Computed values

## CaSrSSe (R3m), neutral Se vacancy, 28-atom cell, from the pure elements
r²SCAN results
energy of formation: 5.17 eV

## Zr4C3O (Cmmm), neutral C vacancy (site 2 of 2), 32-atom cell, from the pure elements
LDA results
remark: doubtful: it includes the strain energy of another functional's geometry
energy of formation: 1.25 eV